DFT results

The neutral Cs vacancy (V_Cs) (13-fold site) in ordered Cs1.5Na1.5As [R-3m, rhombohedral] (32-atom supercell) was studied in DFT-r2SCAN, where its average outward breathing displacement of the defect's nearest neighbours equals -0.253 Å and its displacement d_max of the most displaced host atom equals 1.191 Å. Neutral antisite W on the Al sublattice (W_Al) (site 1 of 6) in Al12NbTiW2 [Pmmm, orthorhombic] (32-atom supercell) was studied in DFT-r2SCAN, where its average outward breathing displacement of the defect's nearest neighbours equals -0.008 Å and its displacement d_max of the most displaced host atom equals 0.023 Å. Within DFT-HSE06, neutral antisite As on the P sublattice (As_P) (site 1 of 2) in ordered InP0.5As0.5 [Cm, monoclinic] (32-atom supercell) is found to have an average outward breathing displacement of the defect's nearest neighbours of 0.062 Å and a displacement d_max of the most displaced host atom of 0.063 Å. Within DFT-r2SCAN, the neutral Zn vacancy (V_Zn) (site 1 of 3) in GeSr4Zn3 [Pmm2, orthorhombic] (32-atom supercell) is found to have an average outward breathing displacement of the defect's nearest neighbours of 0.169 Å and a displacement d_max of the most displaced host atom of 0.172 Å. Within DFT-r2SCAN, the neutral Ga vacancy (V_Ga) (site 3 of 6) in As4Ga6InP3 [R3m, rhombohedral] (42-atom supercell) is found to have an average outward breathing displacement of the defect's nearest neighbours of -0.224 Å and a displacement d_max of the most displaced host atom of 0.227 Å. Within DFT-r2SCAN, a neutral Ga vacancy (site 3 of 3) in Ca4MgGa3 [P4/mmm] (32-atom cell) is found to have an average outward breathing displacement of the defect's nearest neighbours of -0.009 Å and a displacement d_max of the most displaced host atom of 0.016 Å. Within DFT-r2SCAN, neutral antisite In on the Ni sublattice (In_Ni) (site 3 of 3) in InNi5Zn4 [P4/mmm, tetragonal] (40-atom supercell) is found to have an average outward breathing displacement of the defect's nearest neighbours of 0.104 Å and a displacement d_max of the most displaced host atom of 0.261 Å. Within DFT-r2SCAN, neutral antisite C on the N sublattice (C_N) in CN2O3Ti6 [P-1, triclinic] (36-atom supercell) is found to have an average outward breathing displacement of the defect's nearest neighbours of -0.001 Å and a displacement d_max of the most displaced host atom of 0.020 Å. The neutral Pt vacancy (V_Pt) (next to 4 Pt and 8 Ti) in Pt3Ti5 [Cmmm, orthorhombic] (32-atom supercell) was studied in DFT-r2SCAN, where its average outward breathing displacement of the defect's nearest neighbours equals -0.048 Å and its displacement d_max of the most displaced host atom equals 0.185 Å. Neutral antisite Na on the K sublattice (Na_K) (6-fold site) in F2K3NaO6P2 [P-3m1, trigonal] (42-atom supercell) was studied in DFT-r2SCAN, where its average outward breathing displacement of the defect's nearest neighbours equals -0.236 Å and its displacement d_max of the most displaced host atom equals 0.283 Å. Neutral antisite Ge on the Fe sublattice (Ge_Fe) in AlFeGe [I4mm, tetragonal] (27-atom supercell) was studied in DFT-r2SCAN, where its average outward breathing displacement of the defect's nearest neighbours equals 0.068 Å and its displacement d_max of the most displaced host atom equals 0.219 Å. The neutral Te vacancy (V_Te) (next to 1 Cd and 3 Mg) in Cd5MgS4Te2 [P3m1, trigonal] (36-atom supercell) was studied in DFT-HSE06, where its average outward breathing displacement of the defect's nearest neighbours equals -0.490 Å and its displacement d_max of the most displaced host atom equals 1.040 Å. Within DFT-r2SCAN, the neutral Mo vacancy (V_Mo) (next to 6 Mo and 6 Pt) in Mo5Pt4 [I4/mmm, tetragonal] (27-atom supercell) is found to have an average outward breathing displacement of the defect's nearest neighbours of -0.002 Å and a displacement d_max of the most displaced host atom of 0.178 Å. Within DFT-r2SCAN, the neutral N vacancy (V_N) (site 3 of 3) in HfN3Zr2 [P-6m2, hexagonal] (48-atom supercell) is found to have an average outward breathing displacement of the defect's nearest neighbours of 0.034 Å and a displacement d_max of the most displaced host atom of 0.076 Å. Within DFT-r2SCAN, a neutral La-on-Mg antisite in MgLaGa2Al [I-4m2] (25-atom cell) is found to have an average outward breathing displacement of the defect's nearest neighbours of 0.184 Å and a displacement d_max of the most displaced host atom of 0.185 Å. Within DFT-r2SCAN, the neutral Ga vacancy (V_Ga) (site 1 of 2) in Al6Ga3Zn2 [R-3m, rhombohedral] (44-atom supercell) is found to have an average outward breathing displacement of the defect's nearest neighbours of -0.050 Å and a displacement d_max of the most displaced host atom of 0.124 Å. The neutral Ba vacancy (V_Ba) in Ba2FeLaO6 [Fm-3m, cubic] (30-atom supercell) was studied in DFT-r2SCAN (remark: not the ground state), where its average outward breathing displacement of the defect's nearest neighbours equals 0.077 Å and its displacement d_max of the most displaced host atom equals 0.132 Å. A neutral N-on-C antisite in VW4CN4 [P3m1] (40-atom cell) was studied in DFT-r2SCAN, where its average outward breathing displacement of the defect's nearest neighbours equals 0.007 Å. Within DFT-r2SCAN, the neutral Ba vacancy (V_Ba) in BaGa2Pt2 [P4/nmm, tetragonal] (30-atom supercell) is found to have an average outward breathing displacement of the defect's nearest neighbours of -0.058 Å and a displacement d_max of the most displaced host atom of 0.138 Å. The neutral F vacancy (V_F) (site 5 of 6) in CuF11NaZr2 [P-1, triclinic] (30-atom supercell) was studied in DFT-r2SCAN, where its average outward breathing displacement of the defect's nearest neighbours equals 0.187 Å and its displacement d_max of the most displaced host atom equals 0.506 Å. A neutral In vacancy (site 1 of 6) in In3Se2S [P3m1] (36-atom cell) was studied in r2SCAN+D3(BJ), where its average outward breathing displacement of the defect's nearest neighbours equals 0.029 Å and its displacement d_max of the most displaced host atom equals 1.139 Å. Within DFT-r2SCAN, the neutral N vacancy (V_N) (next to 3 Sc and 3 Ti) in N8Sc3Ti5 [R-3m, rhombohedral] (32-atom supercell) is found to have an average outward breathing displacement of the defect's nearest neighbours of 0.056 Å and a displacement d_max of the most displaced host atom of 0.073 Å. The neutral Ag vacancy (V_Ag) in AgGeMg2Te4 [I-42m, tetragonal] (32-atom supercell) was studied in DFT-r2SCAN, where its average outward breathing displacement of the defect's nearest neighbours equals -0.143 Å and its displacement d_max of the most displaced host atom equals 0.236 Å. The neutral Mg vacancy (V_Mg) (site 3 of 3) in Mg3MoO6 [R3, rhombohedral] (70-atom supercell) was studied in DFT-PBEsol, where its average outward breathing displacement of the defect's nearest neighbours equals 0.111 Å and its displacement d_max of the most displaced host atom equals 0.289 Å.